Computed values

| formula | case | functional | remark | segregation energy from a substitutional site in bulk TiSi2 (negative if bound) (most stable site) [eV] |
|---|---|---|---|---|
| Ti substituting for Si at the coincidence interface of C54 TiSi2(001) with Ti-terminated TiN(111) | 1 antisite per 1.38 nm², 7:19 surface-cell coincidence, twist 4.2°, TiN strain -3.1% and -3.6%, axes set so that a < b < c | RPBE | not checked against measurements; an idealized interface, with no sites tried inside the TiN; a lower, rearranged form isn't counted; the host has moments that may be an artifact; the interface was relaxed in a higher electronic state | -0.74 |
| C on the Si site at the (101) twin boundary in C54 TiSi2 | one solute per 0.80 nm² of boundary, lattice parameters ordered a < b < c | DFT-r2SCAN | not checked against measurements; the solute relaxes over 1 Å off that site | -1.58 |